First-principles data

At the r2SCAN+U level, La$_{2}$ZnNiO$_{6}$ (P2$_{1}$/c, no. 14) (without spin polarization) shows a volumetric mass density of 7.18 g/cm3.